W on the Ni site at the (110) twin boundary in MnP-type NiSi, 2.94 at/nm² of solute
functional: DFT (r2SCAN)
d_min(W-Si): 2.41 Å
d_min(W-Ni): 2.55 Å
net Bader charge of the W solute atom: 0.25 e
normal expansion relative to the clean grain boundary: 0.16 Å